1. clean c-TaN(100) with a distorted structure, surface Ta atom (bonded to 5 N, and to C of the adsorbate; 0.5 Å below the adsorbate-free surface's top heavy atom) beside reacted acetic acid (split into C2H3O (on Ta) and OH (on Ta)), adsorbate coverage of 0.65 per nm²: r2SCAN ΔSCF on r2SCAN+rVV10 geometries (remark: its lab check passed, but had no case like this; the thin slab distorts; the surface is metastable, as it has a lower form; the slab is probably too thin, so it may be 0.4 eV off; other products may be lower) ΔBE(Ta 4f7/2) vs. the substrate peak -0.59 eV, initial-state contribution to the Ta 4f7/2 core-level shift relative to the substrate peak -0.72 eV, core-hole screening contribution to the Ta 4f7/2 BE shift relative to the substrate signal 0.13 eV